{"compound": "cubic boron nitride", "system": "W_B defect, charge +1, 2 unpaired electrons", "method": "HSE06 (partly with r2SCAN force constants) + T-matrix", "remark": "not checked against measurements; the defect's scattering is probably a little low; a weak resonance can come from the cell's size; leaves out scattering by the defect's spin or reorientation; from a small supercell, whose images affect the defect strongly", "resonance frequency for phonon scattering [THz]": 3.4}
{"compound": "O adatom on Mo(110) precovered with 9.1 O atoms per nm²", "system": "1.75 nm² cell", "method": "RPBE//rev-vdW-DF2", "remark": "the same calculation in rev-vdW-DF2 missed its lab check on clean surfaces; the clean surface's cell may differ in width", "ΔΔE_ads vs. clean surface (positive = weaker binding) [eV]": 0.54}
{"compound": "low-density amorphous InGaZnO4 (5.53 g/cm³)", "system": "O atom (bonded to 2 In, 1 Ga and 1 Zn at 1.86 to 2.23 Å), defect-free, quenched sample 6", "method": "r2SCAN with semicore states", "remark": "such values missed their lab check; a learned potential made the glass", "nuclear quadrupole coupling constant C_Q of ¹⁷O [MHz]": -2.07}
{"compound": "bare amorphous HfO2", "system": "reaction SiMe3(NMe2) → SiMe3* + NMe2* (dissociative adsorption), 1.19 nm² cell", "method": "r2SCAN+rVV10", "remark": "one patch of a glass that a learned potential made", "d_Si–O (newly formed bond, final state) [angstrom]": 1.69, "d_N–Hf (newly formed bond, final state) [angstrom]": 2.05}